trigonal ordered W0.5Mo0.5Se0.5Te1.5 [#156] / rev-vdW-DF2 / atomic volume 24.1 A^3/atom